Simulation summary

When Ta3Ni2Si [#227] (DFT-r2SCAN optimised crystal structure) is calculated with LAK, the ρ₀ × λ, isotropic constant electron mean free path is 35.6 ×10⁻¹⁶ Ω m². When Li4Ba3Sb4 [#71] (r2SCAN-relaxed structure, a < b < c) is calculated with LAK (remark: without dispersion, so weakly bound layers or chains may lie too far apart; its Fermi surface is small, so slight doping could change this greatly; it has a gap, or nearly one, in some functional, so may be no metal), the ρ₀λ product along a (constant mean free path approximation) is 1140 ×10⁻¹⁶ Ω m², the b-axis ρ₀λ figure of merit in the constant-mean-free-path approximation is 568 ×10⁻¹⁶ Ω m², the resistivity–mean free path product for transport along c, constant-λ approximation is 12900 ×10⁻¹⁶ Ω m² and the resistivity-mean free path product ρλ in the constant-λ approximation (from the orientationally averaged conductivity) is 1100 ×10⁻¹⁶ Ω m². We ran DFT-PBEsol on ZrNi4P2 [#136] (DFT-r2SCAN optimised crystal structure) and found that its ρ₀λ product along a (constant mean free path approximation) is 12.8 ×10⁻¹⁶ Ω m², its resistivity–mean free path product for transport along c, constant-λ approximation is 10.9 ×10⁻¹⁶ Ω m² and its resistivity-mean free path product ρλ in the constant-λ approximation (from the orientationally averaged conductivity) is 12.1 ×10⁻¹⁶ Ω m². When CaAuIn [Pnma] (r2SCAN structure, axes b < a < c) is calculated with r2SCAN+SOC, the ρ₀λ product along a (constant mean free path approximation) is 35.3 ×10⁻¹⁶ Ω m², the b-axis ρ₀λ figure of merit in the constant-mean-free-path approximation is 17.4 ×10⁻¹⁶ Ω m², the resistivity–mean free path product for transport along c, constant-λ approximation is 22.1 ×10⁻¹⁶ Ω m² and the resistivity-mean free path product ρλ in the constant-λ approximation (from the orientationally averaged conductivity) is 22.9 ×10⁻¹⁶ Ω m². When LaCoAl4 [#51] (relaxed using the r2SCAN functional, b the shortest axis and a the longest) is calculated with DFT-HSE06, the ρ₀λ product along a (constant mean free path approximation) is 75.4 ×10⁻¹⁶ Ω m², the b-axis ρ₀λ figure of merit in the constant-mean-free-path approximation is 103 ×10⁻¹⁶ Ω m², the resistivity–mean free path product for transport along c, constant-λ approximation is 65.9 ×10⁻¹⁶ Ω m² and the resistivity-mean free path product ρλ in the constant-λ approximation (from the orientationally averaged conductivity) is 78.6 ×10⁻¹⁶ Ω m². We ran DFT-PBEsol on Nb2InC MAX phase (DFT-r2SCAN optimised crystal structure) and found that its ρ₀λ product along a (constant mean free path approximation) is 12.8 ×10⁻¹⁶ Ω m², its resistivity–mean free path product for transport along c, constant-λ approximation is 20.8 ×10⁻¹⁶ Ω m² and its resistivity-mean free path product ρλ in the constant-λ approximation (from the orientationally averaged conductivity) is 14.7 ×10⁻¹⁶ Ω m². We ran DFT-PBEsol on MgZn2-type LuRe2 (DFT-r2SCAN optimised crystal structure) and found that its ρ₀λ product along a (constant mean free path approximation) is 13.9 ×10⁻¹⁶ Ω m², its resistivity–mean free path product for transport along c, constant-λ approximation is 10.2 ×10⁻¹⁶ Ω m² and its resistivity-mean free path product ρλ in the constant-λ approximation (from the orientationally averaged conductivity) is 12.4 ×10⁻¹⁶ Ω m². We ran DFT-HSE06 on K2Au3 [#71] (r2SCAN-relaxed structure, a < b < c) and found that its ρ₀λ product along a (constant mean free path approximation) is 21.6 ×10⁻¹⁶ Ω m², its b-axis ρ₀λ figure of merit in the constant-mean-free-path approximation is 20.8 ×10⁻¹⁶ Ω m², its resistivity–mean free path product for transport along c, constant-λ approximation is 58.8 ×10⁻¹⁶ Ω m² and its resistivity-mean free path product ρλ in the constant-λ approximation (from the orientationally averaged conductivity) is 26.9 ×10⁻¹⁶ Ω m². We ran DFT-r2SCAN on Ni3Sn4 [C2/m] (r2SCAN structure, axes b < c < a) and found that its resistivity-mean free path product ρλ in the constant-λ approximation (from the orientationally averaged conductivity) is 14.2 ×10⁻¹⁶ Ω m². When Ir3Ge7 [#229] (DFT-r2SCAN optimised crystal structure) is calculated with DFT-HSE06 (remark: its Fermi surface is small, so slight doping could change this greatly), the ρ₀ × λ, isotropic constant electron mean free path is 428 ×10⁻¹⁶ Ω m². We ran DFT-PBEsol on SrMg2 Laves phase (DFT-r2SCAN optimised crystal structure) and found that its ρ₀λ product along a (constant mean free path approximation) is 18.4 ×10⁻¹⁶ Ω m², its resistivity–mean free path product for transport along c, constant-λ approximation is 22.8 ×10⁻¹⁶ Ω m² and its resistivity-mean free path product ρλ in the constant-λ approximation (from the orientationally averaged conductivity) is 19.7 ×10⁻¹⁶ Ω m². We ran r2SCAN+SOC on LaGa2 [#191] (DFT-r2SCAN optimised crystal structure) (remark: the lattice has imaginary phonons at 295 K in one or more functionals) and found that its ρ₀λ product along a (constant mean free path approximation) is 16.8 ×10⁻¹⁶ Ω m², its resistivity–mean free path product for transport along c, constant-λ approximation is 24.0 ×10⁻¹⁶ Ω m² and its resistivity-mean free path product ρλ in the constant-λ approximation (from the orientationally averaged conductivity) is 18.6 ×10⁻¹⁶ Ω m².